Computed values

Task: estimate the r²SCAN+rVV10 result for tetragonal GeO2(100) on a MgF2(101) substrate.
Answer: work of separation W_sep 1.70 J/m^2, shortest distance across the interface 2.00 Å and potential step due to the interface dipole 1.43 eV

Q: What does r²SCAN+rVV10 give for P63/mmc Zn(0001) on Pnma InSbS3(001) (remark: this method failed a lab check: work of separation)?
A: The work of separation W_sep is 0.30 J/m^2.

Q: What does r²SCAN+rVV10 give for Fm-3m NiSi2(110) on P42/n Zr3Ge(100)?
A: The work of separation W_sep is 3.43 J/m^2, the shortest distance across the interface is 2.60 Å and the work function difference (NiSi2 minus Zr3Ge) is 1.21 eV.

Task: estimate the r²SCAN+rVV10 result for Co(0001) on ZrO2(101) (tetragonal zirconia structure) (remark: this method failed a lab check: a work of adhesion's change between two substrates).
Answer: work of separation W_sep 1.34 J/m^2, work of adhesion (capped at twice the metal surface energy) 1.34 J/m^2 and contact angle 118 °
Measurements on Co on ZrO2 find a work of adhesion of 0.95 J/m² (liquid metal).

Q: What does r²SCAN+rVV10 give for Pm-3m NiAl(110) on Pnma Sr2Sn(001) (remark: this method failed a lab check: work of separation)?
A: The work of separation W_sep is 1.38 J/m^2.

Task: estimate the r²SCAN+rVV10 result for Ag2BaGeS4(001) on a Xe(100) substrate.
Answer: work of separation W_sep 0.13 J/m^2, shortest distance across the interface 3.88 Å and potential step due to the interface dipole 0.17 eV

Q: What does r²SCAN+rVV10 give for the interface between Cu(111) and MgB-ended MgB2(10−14)?
A: The work of separation W_sep is 2.52 J/m^2, the work of adhesion (capped at twice the metal surface energy) is 2.52 J/m^2, the contact angle is 69 ° and the interfacial spacing d is 1.65 Å.

Q: What does r²SCAN+rVV10 give for TiH2(112) on a Ti5Si4(001) substrate?
A: The work of separation W_sep is 2.85 J/m^2, the shortest distance across the interface is 1.88 Å and the work function difference (TiH2 minus Ti5Si4) is -0.17 eV.